Sc5GaN6 (No. 12); GGA-PBE; lattice constant a: 13.87 Å; cell parameter along the b axis: 3.174 Å; unit-cell edge length c: 6.314 Å; calculated density: 4.642 g/cm3; mean nearest-neighbour distance: 2.226 Å; ∠(a, c) of the conventional cell: 103.2 degrees
InGaS2 (No. 160); LDA; reciprocal of the direction-averaged inverse hole effective mass: 0.254 m_e; Voigt–Reuss–Hill shear modulus: 20.76 GPa; E_VRH: 52.29 GPa; elastic stiffness constant C11: 101.8 GPa; elastic stiffness constant C12: 30.51 GPa
(11-20)-oriented AgIn surface (No. 187), 4.8 Å film; GGA-PBEsol; mean nearest-neighbour distance: 2.792 Å; film thickness measured between the outermost atomic centers: 3.499 Å; shortest nearest-neighbor distance: 2.732 Å
LaGaAl, (100) film, about 13 Å thick (on the ordered crystal's own axes), with Sn for the outermost Al; GGA-PBE; mean nearest-neighbour distance: 2.874 Å; thickness t measured between outermost atomic centres: 11.51 Å; substituent–host nearest-neighbor distance in the film: 2.779 Å